Simulation summary

r2SCAN+rVV10 gives a gain peak (mostly the Si-H stretch of SiH bonded to three Si) in the infrared difference spectrum (after less before, reacting groups only, field normal to the surface, 20 cm-1 line width) of the step SiH2Cl2(g) → SiH2Cl* + Cl* (at two bonded surface atoms (bare Si and bare Si)) on otherwise H-covered Si(110) (1.3 nm² cell) (remark: not checked against measurements; this method's intensities are noisy on Si and Ge, and weak ones by twofold or more; the product may have lower forms) an IR intensity gained per cell (single-line equivalent at equal height) of 5.0 km/mol.